Simulation summary

At the r2SCAN+rVV10 level, K5NaHg3PbSn2 (Ama2) (remark: without spin-orbit coupling) shows a calculated bandgap energy of 0.0 eV.
At the r²SCAN level, MgAl$_2$Si$_2$ (P4$_2$/nmc) shows a calculated bandgap energy of 0.1 eV.
According to HSE06, LiCuTe (P4/nmm) has a calculated bandgap energy of 2.0 eV.
According to HSE06, barium zirconium borate (R$\bar{3}$c) has a calculated bandgap energy of 6.0 eV.
At the HSE06 level, Li$_3$CaCuTe$_3$ (R3m) shows a calculated bandgap energy of 2.5 eV.
At the HSE06 level, Sr$_2$ON$_2$ (I4$_1$/amd) shows a calculated bandgap energy of 1.5 eV.
According to HSE06, RbLi(NO3)2 (#115) has a calculated bandgap energy of 5.4 eV.
At the GW (G0W0@r2SCAN) level, ReSi18N30H11 (P1) (start: r²SCAN) shows a calculated bandgap energy of 2.7 eV.
At the HSE06 level, W2MoN6 (Cmcm) shows a calculated bandgap energy of 1.7 eV.
At the HSE06 level, Ba$_2$Hg$_6$Sc$_3$CrOs$_4$O$_{24}$ (R$\bar{3}$) shows a calculated bandgap energy of 1.5 eV.
According to r²SCAN, ScFe2GeC (Cmcm) has a calculated bandgap energy of 0.0 eV.
According to HSE06, Sr$_2$HfS$_4$ (I$\bar{4}$2d) has a calculated bandgap energy of 2.3 eV.
According to r²SCAN, Ta$_2$Os$_6$C (Fm$\bar{3}$m) has a calculated bandgap energy of 0.0 eV.
According to r²SCAN, Ti$_3$TaC (C2/m) has a calculated bandgap energy of 0.0 eV.
At the r²SCAN level, NaFeAlH$_6$ (F$\bar{4}$3m) shows a calculated bandgap energy of 0.8 eV.
According to r²SCAN, W$_6$Mn$_{23}$ (R$\bar{3}$m) has a calculated bandgap energy of 0.0 eV.